According to r2SCAN+rVV10, a full inhibitor layer of 1-octanethiol (bound by OctSH → C8H17S* + ½ H2) on pristine Mo(110) (supercell area 1.54 nm², surface density 5.9 molecules per nm²) has an average S-Mo bond length to the surface of 2.52 angstrom, a mean Bader (QTAIM) charge of a molecule's largest adsorbed fragment of -0.62 e and a Δμ_z of the cell relative to the uninhibited surface, with z along the outward normal and positive meaning positive end outward of 1.79 e Å.
According to r2SCAN+rVV10, a full inhibitor layer of butanethiol (bound by BuSH + OH* → C4H9S* + H2O) on a-MoO₃ surface (4.1 OH nm⁻²) representing the native oxide of molybdenum (supercell area 1.46 nm², surface density 4.1 molecules per nm²) (remark: one patch of a glass that a learned potential made; the full layer is unfavourable at 200 °C and 100 Pa; this layer may not form) has an average S-Mo bond length to the surface of 2.45 angstrom, a mean Bader (QTAIM) charge of a molecule's largest adsorbed fragment of -0.20 e and a Δμ_z of the cell relative to the uninhibited surface, with z along the outward normal and positive meaning positive end outward of 1.45 e Å.